Computed values

Crystal & Symmetry & lab value & Method & Result \\
\hline
intermetallic FeCo4Ga5 & No. 166 & - & r²SCAN & D_calc 8.99 g/cm^3; E_hull (compound itself excluded from the hull) 89 meV/atom; atomization energy per atom 3.91 eV atom⁻¹; N(E_F) 0.31 per eV per atom \\
Ca2ZrO4 & Pbam & - & r2SCAN+rVV10 & D_calc 4.26 g/cm^3; E_hull (compound itself excluded from the hull) -6 meV/atom; atomization energy per atom 6.66 eV atom⁻¹ \\
tristrontium tellurate & No. 14 & - & r²SCAN & D_calc 5.42 g/cm^3; E_hull (compound itself excluded from the hull) 6 meV/atom; atomization energy per atom 5.02 eV atom⁻¹ \\
Hf5Al2C3 (hafnium aluminum carbide) & No. 166 & - & r²SCAN & D_calc 10.35 g/cm^3; E_hull (compound itself excluded from the hull) 10 meV/atom; atomization energy per atom 7.03 eV atom⁻¹; N(E_F) 0.24 per eV per atom \\
disodium chromate & No. 63 & density 2.723 g/cm³ (given as specific gravity) & r2SCAN+U & D_calc 2.84 g/cm^3; E_hull (compound itself excluded from the hull) -117 meV/atom \\
LiNdSn2O6 (lithium neodymium tin oxide) & No. 26 & - & r²SCAN & D_calc 6.53 g/cm^3; E_hull (compound itself excluded from the hull) 48 meV/atom \\
RuSb (ruthenium antimonide) & No. 62 & - & GGA-PBEsol & D_calc 10.20 g/cm^3; E_hull (compound itself excluded from the hull) 73 meV/atom; N(E_F) 1.10 per eV per atom \\
intermetallic Hf2Zr8MnBi5 & No. 97 & - & r²SCAN & D_calc 9.96 g/cm^3; E_hull (compound itself excluded from the hull) 19 meV/atom; atomization energy per atom 4.93 eV atom⁻¹; N(E_F) 0.67 per eV per atom \\
MgNi3Rh3P4 (magnesium nickel rhodium phosphide) & No. 187 & - & GGA-PBEsol & D_calc 7.59 g/cm^3; E_hull (compound itself excluded from the hull) 21 meV/atom; N(E_F) 0.41 per eV per atom \\
intermetallic LiThCu4 & No. 216 & - & r²SCAN & D_calc 8.77 g/cm^3; E_hull (compound itself excluded from the hull) 2 meV/atom; atomization energy per atom 3.97 eV atom⁻¹; N(E_F) 0.55 per eV per atom \\
Pr2Zr2O7 & Fd-3m & density 6270 kg/m³ & r²SCAN & D_calc 6.15 g/cm^3; E_hull (compound itself excluded from the hull) -39 meV/atom \\
sigma-nickel diphosphate & - & Ni2P2O7 (β, C2/m): density 4.1698 g/cm³ (single crystal, 853 K, X-ray density, high-temperature Weissenberg X-ray) & r2SCAN+U & D_calc 4.23 g/cm^3; E_hull (compound itself excluded from the hull) -12 meV/atom \\
Ba15LuHf16O48 (barium lutetium hafnium oxide) & No. 8 & - & r2SCAN0 & D_calc 8.47 g/cm^3; E_hull (compound itself excluded from the hull) 41 meV/atom \\
Al2SiS & No. 122 & - & r²SCAN & D_calc 2.20 g/cm^3; E_hull (compound itself excluded from the hull) 78 meV/atom; atomization energy per atom 4.14 eV atom⁻¹ \\
SrRu2Sb2 (strontium ruthenium antimonide) & No. 139 & - & r2SCAN+rVV10 & D_calc 7.92 g/cm^3; E_hull (compound itself excluded from the hull) 60 meV/atom; atomization energy per atom 4.68 eV atom⁻¹; N(E_F) 0.31 per eV per atom \\
Y2Rh3Ga & R-3m & - & r²SCAN & D_calc 8.68 g/cm^3; E_hull (compound itself excluded from the hull) -17 meV/atom; atomization energy per atom 5.47 eV atom⁻¹; N(E_F) 0.45 per eV per atom \\
NbMo4Si3 (niobium molybdenum silicide) & No. 140 & - & r²SCAN & D_calc 8.01 g/cm^3; E_hull (compound itself excluded from the hull) 50 meV/atom; atomization energy per atom 5.79 eV atom⁻¹; N(E_F) 0.58 per eV per atom \\
shandite Rh3Sn2S2 & No. 166 & density 8.243 g/cm³ (trigonal, X-ray density) & r2SCAN+rVV10 & D_calc 8.25 g/cm^3; E_hull (compound itself excluded from the hull) 13 meV/atom; atomization energy per atom 4.94 eV atom⁻¹; N(E_F) 0.54 per eV per atom \\
CdSiN2 & No. 33 & - & r²SCAN & D_calc 5.91 g/cm^3; E_hull (compound itself excluded from the hull) 17 meV/atom; atomization energy per atom 4.55 eV atom⁻¹ \\
Hg8Zn3MnSe12 (mercury zinc manganese selenide) & No. 1 & - & r2SCAN+rVV10 & D_calc 7.24 g/cm^3; E_hull (compound itself excluded from the hull) 26 meV/atom; atomization energy per atom 2.38 eV atom⁻¹ \\
iron(III) antimonate & No. 65 & FeSbO4 (rutile, P42/mnm): density 6 g/cm³ (powder) & r2SCAN+U & D_calc 6.01 g/cm^3; E_hull (compound itself excluded from the hull) -75 meV/atom \\
Li2ZrS3 (lithium zirconium sulfide) & No. 12 & - & r2SCAN+rVV10 & D_calc 3.13 g/cm^3; E_hull (compound itself excluded from the hull) -49 meV/atom; atomization energy per atom 4.81 eV atom⁻¹ \\
LiSrBS3 & No. 62 & - & r²SCAN & D_calc 2.75 g/cm^3; E_hull (compound itself excluded from the hull) -4 meV/atom; atomization energy per atom 4.52 eV atom⁻¹ \\
Pb7ZnSn8Te16 (lead zinc tin telluride) & No. 8 & - & HSEsol & D_calc 7.24 g/cm^3; E_hull (compound itself excluded from the hull) 29 meV/atom \\
LiBeBO3 & No. 2 & - & r2SCAN+rVV10 & D_calc 2.48 g/cm^3; E_hull (compound itself excluded from the hull) 16 meV/atom; atomization energy per atom 6.09 eV atom⁻¹ \\
YCrTeO6 & P-31c & - & r²SCAN & D_calc 5.49 g/cm^3; E_hull (compound itself excluded from the hull) -15 meV/atom; atomization energy per atom 5.34 eV atom⁻¹ \\
Cd6FeO8 & I4/mmm & - & r²SCAN & D_calc 7.14 g/cm^3; E_hull (compound itself excluded from the hull) 32 meV/atom; atomization energy per atom 3.51 eV atom⁻¹ \\
NaSc3S4 & P63/mmc & - & r²SCAN & D_calc 3.13 g/cm^3; E_hull (compound itself excluded from the hull) 18 meV/atom; atomization energy per atom 5.18 eV atom⁻¹; N(E_F) 0.43 per eV per atom \\
orthorhombic iridium monosilicide & - & density 13.1 g/cm³ & r²SCAN & D_calc 12.95 g/cm^3; E_hull (compound itself excluded from the hull) -28 meV/atom; atomization energy per atom 6.63 eV atom⁻¹; N(E_F) 0.35 per eV per atom \\
Pb7PtZr8O24 (lead platinum zirconium oxide) & No. 1 & - & B3LYP & D_calc 7.77 g/cm^3; E_hull (compound itself excluded from the hull) 97 meV/atom \\
GaTi3N2 & P63/mmc & - & r²SCAN & D_calc 5.68 g/cm^3; atomization energy per atom 5.93 eV atom⁻¹; N(E_F) 0.579 per eV per atom \\
ScIrAs (scandium iridium arsenide) & No. 62 & - & r²SCAN & D_calc 10.51 g/cm^3; atomization energy per atom 5.73 eV atom⁻¹; N(E_F) 0.52 per eV per atom \\